DFT results

When Cd₃ZnSTe₃ (112̄0) in R3m (4.4 Å thick) is calculated with HSE12, the ionization potential (IP) is 6.22 eV.
We ran DFT-PBEsol on the (11-20) surface of GaAlAsSb in R3m (4.2 Å film) and found that its ionization potential (IP) is 5.20 eV.